Computed values

* glassy zirconium aluminum oxide (Al/(Zr+Al) = 0.2): r2SCAN+rVV10 (remark: a learned potential made the glass) density (d) 5.179 g/cm3, Young's modulus of elasticity 148 GPa, average cation coordination number 6.14, mean bond length ⟨d⟩ 2.086 Å, formation energy per atom -3.58 eV/atom
* glassy SiZnPOx (Si:Zn:P = 54:34:12): r2SCAN+rVV10 (remark: a learned potential made the glass) density (d) 3.017 g/cm3, Young's modulus of elasticity 61.4 GPa, average cation coordination number 4.00, mean bond length ⟨d⟩ 1.733 Å, formation energy per atom -2.53 eV/atom
* glassy As–Te–Se (10 at.% As, 13 at.% Te and 77 at.% Se): r2SCAN+rVV10 (remark: a learned potential made the glass) density (d) 4.521 g/cm3, Young's modulus of elasticity 13.8 GPa, mean coordination number 2.13, mean bond length ⟨d⟩ 2.445 Å, formation energy per atom 0.0734 eV/atom
* glassy Ga–Ge–Se (18 at.% Ga, 50 at.% Ge and 32 at.% Se): r2SCAN+rVV10 (remark: a learned potential made the glass) density (d) 5.000 g/cm3, Young's modulus of elasticity 59.3 GPa, mean coordination number 3.54, mean bond length ⟨d⟩ 2.469 Å, formation energy per atom -0.145 eV/atom
* glassy LaSiYOx (La:Si:Y = 48:47:5): a learned potential mass per unit volume 4.630 g/cm3, number density (ρ_N) 68.03 atoms/nm³, average cation coordination number 5.753
* amorphous Co67B24Si9: r2SCAN (remark: a learned potential made the glass) density (d) 7.800 g/cm3, mean coordination number 11.8, mean bond length ⟨d⟩ 2.375 Å, formation energy per atom -0.0599 eV/atom
* glassy NbTaTiOx (Nb:Ta:Ti = 72:21:7): r2SCAN+rVV10 (remark: a learned potential made the glass) density (d) 4.903 g/cm3, Young's modulus of elasticity 79.6 GPa, average cation coordination number 5.65, mean bond length ⟨d⟩ 1.964 Å, formation energy per atom -2.91 eV/atom
* amorphous Ge10Te64S26: r2SCAN+rVV10 (remark: a learned potential made the glass) density (d) 4.862 g/cm3, Young's modulus of elasticity 17.9 GPa, mean coordination number 2.33, mean bond length ⟨d⟩ 2.592 Å, formation energy per atom 0.0114 eV/atom
* melt-quenched amorphous CoTa (atomic ratio Co:Ta = 80:20): r2SCAN (remark: a learned potential made the glass) density (d) 11.33 g/cm3, mean coordination number 12.6, mean bond length ⟨d⟩ 2.596 Å, formation energy per atom 0.0606 eV/atom
* glassy SiCaPOx (Si:Ca:P = 52:29:19): r2SCAN+rVV10 (remark: a learned potential made the glass) density (d) 2.636 g/cm3, Young's modulus of elasticity 62.8 GPa, average cation coordination number 4.70, mean bond length ⟨d⟩ 1.917 Å, formation energy per atom -2.99 eV/atom
* melt-quenched amorphous Fe–Ta–B (74 at.% Fe, 6 at.% Ta and 20 at.% B): r2SCAN (remark: a learned potential made the glass) density (d) 8.271 g/cm3, mean bond length ⟨d⟩ 2.496 Å, formation energy per atom 0.0202 eV/atom
* amorphous Al59Si30Y11 oxide: r2SCAN+rVV10 (remark: a learned potential made the glass) density (d) 3.129 g/cm3, Young's modulus of elasticity 110 GPa, average cation coordination number 4.52, mean bond length ⟨d⟩ 1.836 Å, formation energy per atom -3.20 eV/atom
* glassy ZrMgOx (Zr:Mg = 58:42): r2SCAN+rVV10 (remark: a learned potential made the glass) density (d) 4.683 g/cm3, Young's modulus of elasticity 128 GPa, average cation coordination number 5.73, mean bond length ⟨d⟩ 2.088 Å, formation energy per atom -3.40 eV/atom
* glassy Si-Al-B-O-N (cation ratio Si:Al:B = 61:28:11, N/(N+O) = 0.45): r2SCAN+rVV10 (remark: a learned potential made the glass) density (d) 2.745 g/cm3, Young's modulus of elasticity 150 GPa, average cation coordination number 3.94, mean bond length ⟨d⟩ 1.707 Å, formation energy per atom -2.05 eV/atom
* glassy SiScAlTiOx (Si:Sc:Al:Ti = 36:28:26:10): a learned potential mass per unit volume 2.886 g/cm3, number density (ρ_N) 76.31 atoms/nm³, average cation coordination number 4.662
* glassy indium magnesium oxide (Mg/(In+Mg) = 0.18): r2SCAN+rVV10 (remark: a learned potential made the glass) density (d) 6.424 g/cm3, Young's modulus of elasticity 112 GPa, average cation coordination number 5.47, mean bond length ⟨d⟩ 2.140 Å, formation energy per atom -1.94 eV/atom
* glassy Hf-Zr-O-N (cation ratio Hf:Zr = 67:33, N/(N+O) = 0.23): r2SCAN+rVV10 (remark: a learned potential made the glass) density (d) 8.388 g/cm3, Young's modulus of elasticity 157 GPa, average cation coordination number 6.17, mean bond length ⟨d⟩ 2.129 Å, formation energy per atom -3.20 eV/atom
* amorphous Ta69Ti17W8Bi6 oxide: r2SCAN+rVV10 (remark: a learned potential made the glass) density (d) 7.101 g/cm3, Young's modulus of elasticity 85.7 GPa, average cation coordination number 5.63, mean bond length ⟨d⟩ 1.974 Å, formation energy per atom -2.92 eV/atom
* melt-quenched amorphous Co–Fe–B (59 at.% Co, 31 at.% Fe and 10 at.% B): r2SCAN (remark: a learned potential made the glass) density (d) 8.218 g/cm3, mean coordination number 12.4, mean bond length ⟨d⟩ 2.486 Å, formation energy per atom 0.0516 eV/atom
* glassy SiLaOx (Si:La = 75:25): a learned potential mass per unit volume 3.260 g/cm3, number density (ρ_N) 65.83 atoms/nm³, average cation coordination number 4.677
* glassy zirconium silicon oxide (Zr₀.₅₁Si₀.₄₉O₂): r2SCAN+rVV10 (remark: a learned potential made the glass) density (d) 3.820 g/cm3, Young's modulus of elasticity 94.3 GPa, average cation coordination number 5.07, mean bond length ⟨d⟩ 1.924 Å, formation energy per atom -3.27 eV/atom
* glassy Si-Al-Ca-O-N (cation ratio Si:Al:Ca = 66:22:12, N/(N+O) = 0.42): r2SCAN+rVV10 (remark: a learned potential made the glass) density (d) 2.852 g/cm3, Young's modulus of elasticity 138 GPa, average cation coordination number 4.34, mean bond length ⟨d⟩ 1.858 Å, formation energy per atom -2.22 eV/atom
* glassy zinc aluminum oxide (Al/(Zn+Al) = 0.2): r2SCAN+rVV10 (remark: a learned potential made the glass) density (d) 4.965 g/cm3, Young's modulus of elasticity 94.5 GPa, average cation coordination number 4.14, mean bond length ⟨d⟩ 1.939 Å, formation energy per atom -1.93 eV/atom
* glassy Ge–As–Se (21 at.% Ge, 13 at.% As and 66 at.% Se): r2SCAN+rVV10 (remark: a learned potential made the glass) density (d) 4.166 g/cm3, Young's modulus of elasticity 13.8 GPa, mean coordination number 2.55, mean bond length ⟨d⟩ 2.394 Å, formation energy per atom -0.144 eV/atom
* glassy Ga–Ge–As–Se (16 at.% Ga, 23 at.% Ge, 22 at.% As and 39 at.% Se): r2SCAN+rVV10 (remark: a learned potential made the glass) density (d) 4.787 g/cm3, Young's modulus of elasticity 33.9 GPa, mean coordination number 3.16, mean bond length ⟨d⟩ 2.459 Å, formation energy per atom -0.230 eV/atom
* glassy TaSiGaOx (Ta:Si:Ga = 71:24:5): r2SCAN+rVV10 (remark: a learned potential made the glass) density (d) 6.101 g/cm3, Young's modulus of elasticity 71.7 GPa, average cation coordination number 5.08, mean bond length ⟨d⟩ 1.877 Å, formation energy per atom -2.95 eV/atom
* glassy AlBSiTiOx (Al:B:Si:Ti = 73:11:8:8): r2SCAN+rVV10 (remark: a learned potential made the glass) density (d) 3.043 g/cm3, Young's modulus of elasticity 140 GPa, average cation coordination number 4.45, mean bond length ⟨d⟩ 1.775 Å, formation energy per atom -3.12 eV/atom
* amorphous Bi60W40 oxide: r2SCAN+rVV10 (remark: a learned potential made the glass) density (d) 7.767 g/cm3, Young's modulus of elasticity 48.6 GPa, average cation coordination number 5.56, mean bond length ⟨d⟩ 2.156 Å, formation energy per atom -1.85 eV/atom
* glassy Ag–Si–Se (21 at.% Ag, 25 at.% Si and 54 at.% Se): r2SCAN+rVV10 (remark: a learned potential made the glass) density (d) 4.834 g/cm3, Young's modulus of elasticity 30.6 GPa, mean coordination number 3.59, mean bond length ⟨d⟩ 2.507 Å, formation energy per atom -0.270 eV/atom
* melt-quenched amorphous Fe–Si–P (75 at.% Fe, 15 at.% Si and 10 at.% P): r2SCAN (remark: a learned potential made the glass) density (d) 6.911 g/cm3, mean coordination number 12.3, mean bond length ⟨d⟩ 2.562 Å, formation energy per atom -0.121 eV/atom
* glassy Ge–Sb–Te (29 at.% Ge, 19 at.% Sb and 52 at.% Te): r2SCAN+rVV10 (remark: a learned potential made the glass) density (d) 5.664 g/cm3, Young's modulus of elasticity 25.7 GPa, mean coordination number 2.90, mean bond length ⟨d⟩ 2.781 Å, formation energy per atom 0.0454 eV/atom
* amorphous Nb50Ti50 oxide: r2SCAN+rVV10 (remark: a learned potential made the glass) density (d) 4.281 g/cm3, Young's modulus of elasticity 96.2 GPa, average cation coordination number 5.60, mean bond length ⟨d⟩ 1.950 Å, formation energy per atom -3.05 eV/atom